Computed values

crystal  symmetry  system  method  surface energy γ [J m-2]
CsK2Sc(PO4)2  P-3m1  (0001) face, terminated by half a layer of Cs, with O beneath  r2SCAN  0.4
Ag3PdF8  R-3m  (0001) surface, ending in 3 F over F  r2SCAN  0.2
CaFe2As2  I4/mmm  (103) face, Fe-terminated, with As beneath  r2SCAN  0.7
MgZn3  R-3m  (01-12) face, terminated by 3 Zn, with Mg beneath  r2SCAN  0.9
InTe  Fm-3m  (110) face, InTe-terminated, with InTe beneath  r²SCAN+rVV10  0.5
Zr5Al3  I4/mcm  (100) face, Zr-terminated, with Al beneath  r2SCAN  1.9
Co3Ga  Pmmn  (100) face, Co3Ga-terminated, with Co3Ga beneath  r2SCAN  1.7
Ti5CN4  R-3m  (0001) surface, ending in half a plane of Ti over N, Ti, N and Ti  r2SCAN  3.3